DFT results

Crystal	Space group	Theory	Result	measured
tetragonal Fe8N7	#111	r2SCAN	density 5.42 g/cm³; energy above competing phases 115 meV/atom; cohesive energy 4.75 eV/atom; states at Fermi level 0.28 per eV per atom	-
trigonal ZrSe2	#164	PBE	density 4.81 g/cm³; energy above competing phases -109 meV/atom; cohesive energy 5.17 eV/atom	density = 5.47 g/cm³, cohesive energy = 5.09 eV per atom (heats of formation)
cubic RuBe3	#225	r2SCAN	density 5.66 g/cm³; cohesive energy 4.64 eV/atom; states at Fermi level 0.26 per eV per atom	-
tetragonal UAsN	#139	r²SCAN+rVV10	density 10.09 g/cm³; energy above competing phases -6 meV/atom; cohesive energy 5.94 eV/atom; states at Fermi level 0.71 per eV per atom	-
monoclinic FeInCl3	#15	r²SCAN+U+rVV10	density 3.89 g/cm³; energy above competing phases 25 meV/atom	-
Cu2O(SeO4)	C2/c	r2SCAN	density 5.14 g/cm³; energy above competing phases 67 meV/atom; cohesive energy 3.71 eV/atom	-
half-Heusler HoNiSb	-	PBE	density 9.03 g/cm³; energy above competing phases -129 meV/atom	-
orthorhombic SnBrCl	#38	optB86b-vdW	density 4.76 g/cm³; energy above competing phases 18 meV/atom	-
SrNiRuB2	P4/nmm	PBEsol	density 5.92 g/cm³; states at Fermi level 0.66 per eV per atom	-
cubic CeScCo4	#216	PBE	density 8.23 g/cm³; energy above competing phases 50 meV/atom; cohesive energy 5.01 eV/atom; states at Fermi level 1.21 per eV per atom	-
tetragonal BaZn2AlP3	#131	LAK	density 4.07 g/cm³; energy above competing phases 118 meV/atom	-
tetragonal YCr2Si2	#139	r2SCAN	density 4.88 g/cm³; energy above competing phases -89 meV/atom; cohesive energy 4.65 eV/atom; states at Fermi level 0.43 per eV per atom	-
orthorhombic Cs2BeSiO4	#44	r²SCAN+rVV10	density 4.31 g/cm³; energy above competing phases 33 meV/atom; cohesive energy 5.34 eV/atom	-
monoclinic LuHfTaO6	#9	r2SCAN	density 9.95 g/cm³; energy above competing phases 54 meV/atom; cohesive energy 7.53 eV/atom	-
orthorhombic AlOI	#29	r²SCAN+rVV10	density 4.17 g/cm³; energy above competing phases 80 meV/atom; cohesive energy 4.80 eV/atom	-
TiH3	Fm-3m	PBE	density 3.76 g/cm³; cohesive energy 3.18 eV/atom; states at Fermi level 0.47 per eV per atom	-
trigonal Co2AlGe2	#164	r2SCAN	density 7.28 g/cm³; energy above competing phases 80 meV/atom; cohesive energy 4.34 eV/atom; states at Fermi level 0.34 per eV per atom	-
tetragonal MnCo4Ga2Al	#139	r2SCAN	density 8.24 g/cm³; cohesive energy 4.19 eV/atom; states at Fermi level 0.67 per eV per atom	-
orthorhombic IF7	#41	r²SCAN+rVV10	density 3.92 g/cm³; energy above competing phases -105 meV/atom; cohesive energy 2.43 eV/atom	density = 3.62 g/cm³ (I, orthorhombic, 128 K)
rhombohedral Cu3Hg(OH)6Cl2	#166	r²SCAN+rVV10	density 4.63 g/cm³; cohesive energy 3.51 eV/atom	-
α-quartz-type GaAsO4	-	r²SCAN+rVV10	density 4.34 g/cm³; cohesive energy 4.60 eV/atom	density = 4.2 g/cm³ (hexagonal, calculated from X-ray cell)
orthorhombic MgTa2S4	#58	r2SCAN	density 6.82 g/cm³; energy above competing phases -3 meV/atom; cohesive energy 5.59 eV/atom	-
CsCrBr3	C2/c	PBE	density 4.07 g/cm³; energy above competing phases 55 meV/atom; cohesive energy 2.95 eV/atom	-
Hf3TaO7N	P1	r2SCAN	density 10.26 g/cm³; energy above competing phases 43 meV/atom; cohesive energy 7.66 eV/atom	-